Ge4S7Sb2 [R-3m, #166] | r2SCAN+rVV10 | unit cell dimension a 3.833 Å | unit-cell edge length c 65.23 Å | mass per unit volume 4.553 g/cm³ | nearest-neighbor distance averaged over all atoms 2.671 Å | distance from germanium to the closest atom in its first coordination shell 2.676 Å | maximum first-shell bond length around germanium 2.712 Å
FeCoB2 [Amm2] | DFT-PBEsol | unit cell dimension a 3.001 Å | b-axis length 2.831 Å | unit-cell edge length c 7.255 Å | mass per unit volume 7.351 g/cm³ | nearest-neighbor distance averaged over all atoms 1.959 Å | distance from cobalt to the closest atom in its first coordination shell 2.083 Å
Fe2MnNb3 [P4/mmm, #123] | DFT (r2SCAN) | unit cell dimension a 3.057 Å | unit-cell edge length c 9.260 Å | mass per unit volume 8.546 g/cm³ | nearest-neighbor distance averaged over all atoms 2.651 Å
Al5CuIrTi [P3m1, #156], +1% biaxial strain in the (0001) plane | DFT (r2SCAN) | unit cell dimension a 4.242 Å | unit-cell edge length c 7.946 Å | mass per unit volume 5.882 g/cm³ | nearest-neighbor distance averaged over all atoms 2.542 Å | distance from iridium to the closest atom in its first coordination shell 2.494 Å | maximum first-shell bond length around iridium 2.877 Å
AlCoCu [Imma, #74] | DFT-PBEsol | unit cell dimension a 4.593 Å | b-axis length 4.707 Å | unit-cell edge length c 6.768 Å | mass per unit volume 6.785 g/cm³ | nearest-neighbor distance averaged over all atoms 2.459 Å
Al12CuNi [R-3, #148] | DFT (r2SCAN) | unit cell dimension a 7.309 Å | unit-cell edge length c 13.58 Å | mass per unit volume 3.537 g/cm³ | nearest-neighbor distance averaged over all atoms 2.698 Å
CoFeNiPt [P2/m, #10], +2% biaxial strain in the (100) plane | DFT-PBEsol | unit cell dimension a 4.300 Å | b-axis length 2.686 Å | unit-cell edge length c 4.489 Å | mass per unit volume 12.43 g/cm³ | nearest-neighbor distance averaged over all atoms 2.535 Å | distance from cobalt to the closest atom in its first coordination shell 2.535 Å
IrMoRu5W [Amm2, #38] | DFT (r2SCAN) | unit cell dimension a 4.340 Å | b-axis length 5.474 Å | unit-cell edge length c 9.472 Å | mass per unit volume 14.43 g/cm³ | nearest-neighbor distance averaged over all atoms 2.677 Å
CoGeHf [Pnma, #62], +1.5% biaxial strain in the (010) plane | DFT (r2SCAN) | unit cell dimension a 6.542 Å | b-axis length 3.834 Å | unit-cell edge length c 7.233 Å | mass per unit volume 11.35 g/cm³ | nearest-neighbor distance averaged over all atoms 2.488 Å | distance from cobalt to the closest atom in its first coordination shell 2.376 Å
GdMg2Ni9 [R-3m, #166] | DFT-PBEsol | unit cell dimension a 4.789 Å | unit-cell edge length c 23.35 Å | mass per unit volume 7.886 g/cm³ | nearest-neighbor distance averaged over all atoms 2.475 Å
NiS4Zr2 [Cm, #8], -3% uniaxial strain along [010] | DFT (r2SCAN) | unit cell dimension a 13.40 Å | b-axis length 3.576 Å | unit-cell edge length c 6.360 Å | mass per unit volume 4.605 g/cm³ | nearest-neighbor distance averaged over all atoms 2.355 Å | distance from zirconium to the closest atom in its first coordination shell 2.539 Å
Ir3Sc4 [R-3m, #166] | DFT (r2SCAN) | unit cell dimension a 4.518 Å | unit-cell edge length c 22.08 Å | mass per unit volume 9.655 g/cm³ | nearest-neighbor distance averaged over all atoms 2.747 Å | distance from iridium to the closest atom in its first coordination shell 2.738 Å | maximum first-shell bond length around iridium 2.799 Å
Mg2O6Sn3Zn [Pm, #6] | r2SCAN+rVV10 | unit cell dimension a 4.899 Å | b-axis length 3.453 Å | unit-cell edge length c 10.95 Å | mass per unit volume 5.074 g/cm³ | nearest-neighbor distance averaged over all atoms 2.030 Å | cell angle beta (conventional cell) 90.09 °
Ge4Pd3Ru [Pm, #6], +3% biaxial strain in the (001) plane | DFT (r2SCAN) | unit cell dimension a 5.977 Å | b-axis length 3.447 Å | unit-cell edge length c 6.281 Å | mass per unit volume 9.121 g/cm³ | nearest-neighbor distance averaged over all atoms 2.495 Å | distance from ruthenium to the closest atom in its first coordination shell 2.450 Å
phosphorus trifluoride [Ama2, #40], at 2 GPa | HSE06+D3 | unit cell dimension a 7.532 Å | b-axis length 7.867 Å | unit-cell edge length c 4.095 Å | mass per unit volume 2.408 g/cm³ | nearest-neighbor distance averaged over all atoms 1.576 Å | distance from phosphorus to the closest atom in its first coordination shell 1.575 Å
As2GaIn3Sb2 [Amm2, #38], +1% biaxial strain in the (010) plane | DFT (r2SCAN) | unit cell dimension a 4.438 Å | b-axis length 8.779 Å | unit-cell edge length c 12.60 Å | mass per unit volume 5.461 g/cm³ | nearest-neighbor distance averaged over all atoms 2.645 Å | distance from indium to the closest atom in its first coordination shell 2.653 Å